Task: estimate the LAK on r2SCAN geometries result for a Ga atom (bonded to 4 O; 3.69 Å from the defect) at interstitial H (charge -1; as a hydroxyl; nearest metals Ga at 2.5 Å, Ga at 2.7 Å, In at 2.8 Å, Ga at 3.2 Å and Zn at 3.2 Å) in am-InGaZnO4 (remark: such values missed their lab check; a learned potential made the glass; it may ionize in a larger cell; metals trap two of the electrons, and in HSE06 such forms are almost never as stable as charge +1; includes a lasting rearrangement of the glass).
Answer: ⁷¹Ga quadrupole coupling C_Q (eQV_zz/h) 12.8 MHz

Task: estimate the HSE06 ΔSCF on r2SCAN+rVV10 geometries result for an F atom (bonded to B; F-B 1.34 Å) of intact adsorbed BF3 on low-cristobalite SiO2 (101) facet terminated by single silanols at 4.9/nm² (surface concentration Γ = 0.61 nm⁻²) (remark: its lab check passed, but had no case like this).
Answer: BE(F 1s) relative to E_vac of the surface prior to adsorption (single-line experimental calibration) 692.18 eV

Task: estimate the rev-vdW-DF2 result for gaseous Bi(C7H14NS2)3 (C7H14NS2 has SMILES CCCCN(CC)C(=S)[S-]) (from the crystal with space group P-1, 2 formula units per primitive cell).
Answer: dipole moment 4.59 D and average bismuth–sulfur bond length 2.820 Å

Q: What does PBE0-D3(BJ) give for the gas-phase reaction GaEt → Ga + Et (remark: not checked against measurements)?
A: The bond dissociation enthalpy at 298 K is 227.3 kJ/mol and the reaction entropy ΔSr (298 K, 1 bar) is 125 J/(mol K).